With DFT-r2SCAN, we obtain for an ordered alloy formed by replacing 1 out of every 16 Ru atoms with Cu in Ru (space group #194) (neutral Ru15Cu cell of symmetry P-6m2, in tension along [0001], other stresses relaxed) (remark: run without spin, though a magnetic state lies lower at the highest stress) a true tensile stress σ at ε = 1% of 5.13 GPa, a true tensile stress σ at ε = 2.5% of 12.3 GPa, a true tensile stress σ at ε = 5% of 22.5 GPa, a true tensile stress σ at ε = 7.5% of 30.2 GPa, a true tensile stress σ at ε = 8.8% of 32.3 GPa and a true tensile stress σ at ε = 10% of 32.8 GPa.
Calculations on the reaction PF* → F* + P* on Pt(111) with optB88-vdW//rev-vdW-DF2 (remark: the same calculation in rev-vdW-DF2 missed its lab check) yield an activation barrier relative to the adsorbed reactant of 1.27 eV.
With ωB97M-V/SMD//B3LYP-D4 with no outer waters, we obtain for [Al(C9H6NO)(H2O)4]²⁺(aq) (octahedral, singlet, ligand bound by 1 phenolic O and 1 ring N; ligand, in any protonation state: 8-hydroxyquinolinate) a highest occupied orbital eigenvalue εH of -8.224 eV, an E_LUMO (possibly a diffuse state) of -0.182 eV, a solvation energy ΔE_solv in implicit solvent of -888.4 kJ mol⁻¹ and a dipole moment μ about the centre of mass of 22.14 D.
With DFT-HSE06, we obtain for V_O with added S near the a-HfO2/a-In2O3 interface (2.4 Å into the amorphous In2O3 from interface 1) (remark: one site in one model; shallow levels aren't counted; the passivant doesn't stay bonded at the defect; a nearby site is lower; a lower state of another sort isn't counted; includes a wider rearrangement of the stack; a more oxidized form may be more stable) a thermodynamically stable charge state for all Fermi levels in the gap of amorphous In2O3 of 6 e.